DFT results

r2SCAN run on Zr3S4Te2 (P-3m1), -0.5% biaxial strain in the (0001) plane finished: D(E) averaged from about 0.2 eV below to about 0.2 eV above E_F = 0.217 states/eV per atom
PBEsol run on BaAgI2Br (C2) finished: polycrystalline longitudinal sound velocity = 2.428 km/s, transverse elastic wave velocity in the polycrystal = 1.173 km/s, θ_D^el = 117.9 K
r²SCAN+D3(BJ)-ATM run on wurtzite GaAs (P63mc), +3% biaxial strain in the (11-20) plane, other dimensions held finished: E(ε) − E(0) = 21.90 meV/atom, avg. in-plane stress (+ = tension) = 4.866 GPa
PBEsol+DMFT run on Ti3Cu4 (I4/mmm), +0.5% uniaxial strain along [001] finished: highest long-lived on-site d-electron moment in the paramagnetic (PM) phase = 0.373 Bohr magnetons, largest instantaneous d-electron local moment = 1.698 Bohr magnetons, quasiparticle mass enhancement factor m*/m_b = 1.325
LDA run on K3NbO4 (Imm2) finished: formation energy per atom = -2.50 eV per atom
WC run on Ca4BiSe2I (I4/mmm) finished: mean atomic volume = 29.3 Å^3/atom
r²SCAN+D3(BJ) run on Mo2SSe2Te (R3m), -1.2% biaxial strain in the (0001) plane finished: strain component in the direction normal to (0001) = 0.718 %
PBEsol run on NaYIn2Cl6 (R3) (remark: without LO-TO splitting) finished: maximum zone-center phonon frequency (no LO-TO splitting) = 269 cm⁻¹
DD-RSH-CAM run on B3As2Sb (I-4m2), -1% (001) biaxial strain finished: calculated E_gap = 1.31 eV
r²SCAN+D3(BJ) run on Na2LiRhCl6 (R3) finished: calculated E_gap = 2.31 eV
r2SCAN run on PbSi4C5 (Imm2) finished: minimum optical phonon frequency ω_min at the Γ point (imaginary modes negative) = 124.1 cm⁻¹, average lattice thermal conductivity at 300 K = 112.8 W/m·K, isotropic average of the lattice thermal conductivity tensor at 300 K in the absence of isotopic disorder = 121.0 W/m·K
HSE06 run on Cu2PbTe3 (Cm) finished: D(E) averaged from about 0.4 eV below to about 0.4 eV above E_F = 0.191 states/eV per atom, ω_max(Γ) of the simulation cell = 163.2 cm⁻¹